DFT results

Nd-doped wurtzite AlN with Nd on 8.33% of cation sites, stress-free, one quasi-random Al44Nd4N48 cell / PBEsol (remark: the same calculation in r2SCAN+rVV10 missed its lab check) / high-frequency dielectric constant perpendicular to the c axis 5.03 / ion-clamped dielectric constant parallel to c 5.20